Sb<sub>2</sub>Ta<sub>3</sub> (R-3m) was studied in MACE-MPA-0 (machine-learned potential) (remark: without LO-TO splitting), where its highest optical phonon frequency at Γ equals 168 cm-1. Within HSE, MgRu<sub>2</sub>Ta (P4/mmm) (remark: without LO-TO splitting) is found to have a highest optical phonon frequency at Γ of 326 cm-1. Cd2Ga2O5 (R3m) was studied in MACE-MPA-0 (machine-learned potential) (remark: without LO-TO splitting), where its highest optical phonon frequency at Γ equals 552 cm-1. BiScSe<sub>5</sub>Sn<sub>2</sub> (Cmc2<sub>1</sub>) was studied in PET-OMAD-S (machine-learned potential) (remark: without LO-TO splitting), where its highest optical phonon frequency at Γ equals 235 cm-1. Sr2Zn3Ga4Pb (P-4m2) was studied in PET-MAD-S 1.6 (machine-learned potential) (remark: without LO-TO splitting), where its highest optical phonon frequency at Γ equals 204 cm-1. Within PET-OMAD-S (machine-learned potential), Nb3Mo2Cu2 (R3m) (remark: without LO-TO splitting) is found to have a highest optical phonon frequency at Γ of 240 cm-1. Within GGA-PBEsol, C<sub>3</sub>Ga<sub>3</sub>Sc (P6<sub>3</sub>/mmc) (remark: without LO-TO splitting) is found to have a highest optical phonon frequency at Γ of 694 cm-1. AlAuSi<sub>2</sub>V<sub>4</sub> (P-6m2) was studied in HSE (remark: without LO-TO splitting), where its highest optical phonon frequency at Γ equals 484 cm-1. Within MACE-MPA-0 (machine-learned potential), Br<sub>3</sub>Cl<sub>4</sub>Cs<sub>4</sub>ISr<sub>2</sub> (Amm2) (remark: without LO-TO splitting) is found to have a highest optical phonon frequency at Γ of 241 cm-1. Within GGA-PBEsol, SrBaO4 (C2/m) (remark: without LO-TO splitting) is found to have a highest optical phonon frequency at Γ of 923 cm-1. Within rVV10, CFI<sub>3</sub> (Pnma) (remark: without LO-TO splitting) is found to have a highest optical phonon frequency at Γ of 923 cm-1. Within PET-OMat-S (machine-learned potential), Co<sub>5</sub>P<sub>5</sub>V<sub>4</sub> (I-4) (remark: without LO-TO splitting) is found to have a highest optical phonon frequency at Γ of 397 cm-1. Within MACE-MPA-0 (machine-learned potential), AuBi<sub>4</sub>Pd<sub>5</sub> (Immm) (remark: without LO-TO splitting) is found to have a highest optical phonon frequency at Γ of 165 cm-1. BGa<sub>4</sub>P<sub>5</sub> (I-4m2) was studied in GFN1-xTB (tight binding) (remark: without LO-TO splitting), where its highest optical phonon frequency at Γ equals 572 cm-1. Cd<sub>2</sub>MgSSe<sub>2</sub> (Cmc2<sub>1</sub>) was studied in PET-OMat-S (machine-learned potential) (remark: without LO-TO splitting), where its highest optical phonon frequency at Γ equals 326 cm-1. Within GGA-PBEsol, Al<sub>2</sub>Co<sub>2</sub>FeIrTi<sub>2</sub> (P-4m2) (remark: without LO-TO splitting) is found to have a highest optical phonon frequency at Γ of 384 cm-1.